We ran HSE06 on Ti2S [P63/mmc] and found that its DOS near E_F (about ±0.2 eV) is 0.411 states/eV per atom. We ran HSE06 on HgSnSe [Cmme] (+1% biaxial strain in the (001) plane) and found that its DOS near E_F (about ±0.2 eV) is 0.087 states/eV per atom. We ran PBEsol on trigonal ordered Sn0.5Ge0.25Si0.25 [P3m1, #156] (+0.75% isotropic strain within the (11-20) plane) and found that its DOS near E_F (about ±0.2 eV) is 0.269 states/eV per atom, its ⟨v_F⟩ is 4.649 10⁵ m/s, its strain-induced change in total energy is 0.837 meV/atom and its mean in-plane stress (negative in compression) is 0.673 GPa. When tetragonal HfMoNi2Ge4 [P4mm, #99] is calculated with PBEsol, the DOS near E_F (about ±0.2 eV) is 0.677 states/eV per atom, the spin polarization around the Fermi energy is -7.72 % and the maximum atom-resolved spin moment is 0.089 μ_B. When orthorhombic CoNiB2 [Amm2, #38] (P = 4 GPa) is calculated with LDA, the DOS near E_F (about ±0.2 eV) is 0.506 states/eV per atom and the ⟨v_F⟩ is 3.328 10⁵ m/s. When orthorhombic NbPS [Immm, #71] is calculated with HISS, the DOS near E_F (about ±0.2 eV) is 0.206 states/eV per atom. When rhombohedral Ge6SiC [R3m, #160] (-1% [0001] uniaxial strain) is calculated with r2SCAN, the DOS near E_F (about ±0.2 eV) is 0.059 states/eV per atom, the strain-induced change in total energy is 1.220 meV/atom and the σ (uniaxial, tension positive) is -1.959 GPa. When orthorhombic La6Cu3Ni [Amm2, #38] (+1% strain along [010], no Poisson relaxation) is calculated with r2SCAN (remark: doubtful), the DOS near E_F (about ±0.2 eV) is 0.966 states/eV per atom.